| compound | functional | remark | log10 of the upper limit to the high-pressure-limit rate constant (s⁻¹) at 200 °C | log10 of the upper limit to the high-pressure-limit rate constant (s⁻¹) at 300 °C | log10 of the upper limit to the high-pressure-limit rate constant (s⁻¹) at 400 °C |
|---|---|---|---|---|---|
| gas-phase reaction Si(CH2tBu)(OMe)3 → Si(OMe)3 + CH2tBu | a collision-limit estimate on ωB97M-V//PBE0-D3(BJ) | not checked against measurements | -23.7 | -15.9 | -10.5 |
| the gas-phase reaction B(allyl)Me2 → BMe2 + allyl | a collision-limit estimate on ωB97M(2)//PBE0-D3(BJ) | not checked against measurements | -22.0 | -14.8 | -9.8 |
| the gas-phase reaction SbCl2 → SbCl + Cl | a collision-limit estimate on r2SCAN-D4//PBE0-D3(BJ) | not checked against measurements | -20.0 | -13.8 | -9.4 |
| gas-phase reaction MgCl(OEt) → MgCl + OEt | a collision-limit estimate on ωB97M(2)//PBE0-D3(BJ) | not checked against measurements | -23.6 | -16.3 | -11.1 |